Simulation summary

According to r2SCAN on HSE06 geometries, Cu on Zn's site next to a vacancy of O in wurtzite ZnO (P63mc) (charge 0, spin 1/2, about Cs symmetry, nucleus: Zn with 4 O at 1.96 to 2.00 Å, 3.19 Å from the atom with the most spin) (remark: this charge is never the stable one; the isotropic part lacks core polarization) has an isotropic hyperfine coupling constant of ⁶⁷Zn of -3.85 MHz and an axial hyperfine parameter b(⁶⁷Zn) (where A∥ = a + 2b) of -0.53 MHz. According to r2SCAN on HSE06 geometries, the $\mathrm{Li_{Zn}}$-$\mathrm{Mg_{Zn}}$ complex in IGZO (P2/m) (Ga and Zn ordered in rows, charge +1, spin 1, about Cs symmetry, nucleus: Zn with 4 O at 1.96 to 2.04 Å, 2.04 Å from the atom with the most spin, mean of 2 alike) (remark: the isotropic part lacks core polarization) has an isotropic hyperfine coupling constant of ⁶⁷Zn of -7.11 MHz and an axial hyperfine parameter b(⁶⁷Zn) (where A∥ = a + 2b) of -0.56 MHz.